Q: What does HSE06-D3(BJ)//r²SCAN+rVV10 give for the reaction Mo(CO)6 → Mo(CO)5* + CO (neutral ligand's displacement) on β-Si₃N₄(0001) surface with 6.0 NH₂/nm² and 6.0 NH/nm² (1.50 nm² supercell) (remark: not checked against measurements)?
A: The activation barrier relative to the adsorbed state is 1.37 eV, the ΔE_TS with reactants at infinite separation as reference is 0.88 eV, the E_a,rev (from adsorbed products) is 0.86 eV and the energetic span δE, max(E_j − E_i) with state j after state i, desorption included is 1.37 eV.

Task: estimate the r²SCAN+rVV10 result for the etch step (*NH)2(*O)SiF + HCl(g) → (*NH)(*O)SiClF···*NH2 (HCl adding across the Si-N back bond; NH in place of two of the site's O neighbours) on hydroxylated α-cristobalite SiO₂(101) surface with a single-silanol density of 4.9 OH/nm² (1.63 nm² supercell) (remark: this method missed its lab check on barriers; the saddle covers only part of the step).
Answer: activation barrier relative to the adsorbed state 0.55 eV, saddle-point energy relative to the separated reactants 0.14 eV and reverse barrier 0.21 eV

Task: estimate the ωB97M-V//r²SCAN+rVV10 result for the reaction O-H* + AlMe2(OiPr) → O-AlMe(OiPr)* + CH4 (first ligand exchange) on α-phase Al₂O₃(0001) surface after hydroxylation, with an areal density of bridging OH of 15.3 nm⁻² (1.37 nm² supercell) (remark: r2SCAN+rVV10 missed its lab check on barriers).
Answer: activation barrier relative to the adsorbed state 0.92 eV, ΔE_TS with reactants at infinite separation as reference -1.32 eV and E_a,rev (from adsorbed products) 1.44 eV

Q: What does HSE06-D3(BJ)//r²SCAN+rVV10 give for the reaction Si3H8(g) + H* → SiH3* + Si2H6(g) (exchange with a surface group; the molecule's Si atom gives one of its own H atoms to the leaving group, and takes the surface's) at a surface Si atom on H-covered pseudomorphic Si₀.₅Ge₀.₅(001)-2×1 with the in-plane lattice of Si, film strain −2.0% (2.36 nm² supercell) (remark: not checked against measurements; a higher saddle may lie on the way; one random arrangement of the alloy)?
A: The activation barrier relative to the adsorbed state is 2.06 eV, the ΔE_TS with reactants at infinite separation as reference is 1.37 eV, the E_a,rev (from adsorbed products) is 2.01 eV and the energetic span δE, max(E_j − E_i) with state j after state i, desorption included is 2.06 eV.

Q: What does rev-vdW-DF2//r²SCAN+rVV10 give for the reaction acetone → C3H5O* + H* (by C-H scission) on bare tungsten(110) (surface cell area 1.13 nm²) (remark: r2SCAN+rVV10 missed its lab check on barriers; the adsorbed molecule has a nearly broken bond)?
A: The activation energy from the adsorbed state is 0.47 eV.

Task: estimate the ωB97M-V//r²SCAN+rVV10 with a CCSD(T) cluster correction result for the reaction C2H4(g) → C2H4* (addition to dangling bonds; one C atom bonds to the bare site) at a bare C atom on otherwise H-covered 4H-SiC(000-1) (a neighbouring C bears H, 0.98 nm² cell) (remark: r2SCAN+rVV10 missed its lab check on barriers).
Answer: activation barrier relative to the adsorbed state 0.18 eV, ΔE_TS with reactants at infinite separation as reference -0.04 eV, reverse barrier 0.87 eV and overall kinetic barrier (largest cumulative energy climb between any state and a later one) 0.18 eV

Task: estimate the optB88-vdW//r²SCAN+rVV10 result for the reaction SiMe3Cl → SiC3H9* + Cl* (SiMe3Cl = chlorotrimethylsilane) on TiN (100), bare (surface cell area 1.16 nm²) (remark: r2SCAN+rVV10 missed its lab check on barriers; its electronic state is in doubt).
Answer: activation energy from the adsorbed state 1.05 eV and ΔE‡ relative to the separated reactants 0.34 eV

Q: What does r²SCAN+rVV10 give for the reaction C4H12NOSi* + H* → C4H13NOSi at a full inhibitor layer of bis(dimethylamino)dimethylsilane (bound by SiMe2(NMe2)2 + H* → SiC4H12N* + C2H7N; 1.4 per nm²) on Cu₂O(100) with 5.6 bridging OH/nm² (model of native copper oxide) (surface cell area 1.43 nm²) (remark: this method missed its lab check on layers' densities and losses; a higher saddle may lie on the way; the saddle may be that of another motion)?
A: The activation energy is 1.94 eV.